o-Hf$_{0.5}$Zr$_{0.5}$O$_{2}$(100) on a-SiO$_{2}$, O atom (bonded to 3 Si at 1.80 to 1.86 Å; 4.7 Å from the defect's centre; 4.7 Å into the amorphous SiO2 from the other interface) at an O vacancy (charge +2; 4.6 Å into the amorphous SiO2 from the interface) in a stack
functional: PBEsol ΔSCF on HSE06 geometries
remark: atoms' shifts narrowly missed their lab check; one small model of the interface; the alloy is an ordered stand-in; atoms move off their sites
ΔE$_{B}$^final(O 1s), screening term only, vs. the same atom without the defect: -0.46 eV

hydroxylated (0001) surface of wurtzite ZnO with 5.6 bridging OH groups per nm², surface O atom (bonded to Zn, and to Sn of the adsorbate; accepting an H bond from O; 0.5 Å above the adsorbate-free surface's top heavy atom) beside the adsorbed product of the step O-Sn(iPr)(NMe2)2* + H2O → O-Sn(iPr)(NMe2)(OH)* + HNMe2 (earlier: Sn(iPr)(NMe2)3 binds at O-H and loses NMe2 as HNMe2), adsorbed at an areal density of 0.92/nm²
functional: r2SCAN ΔSCF on r2SCAN+rVV10 geometries
remark: its lab check passed, but had no case like this; the slab has an unscreened polarization field; the product may have lower forms
O 1s final-state shift vs. the substrate line: 0.07 eV